Calculated properties

rev-vdW-DF2 with spin-orbit coupling predicts that a 5-layer stack of MoS2 in AbA BcB AbA BcB CbC stacking (stacking notation starts at the bottom, capitals mark anions) (remark: not checked against measurements) has a calculated band gap of 0.92 eV.

HSE06 on r2SCAN+rVV10 geometries gives wurtzite GaN doped with 16.7% La on the cation sites ((0001) film, equibiaxial strain +3%, one SQS realization, cell contents Ga₄₀La₈N₄₈) (remark: this method missed its lab check) a calculated band gap (counting any defect levels) of 2.39 eV.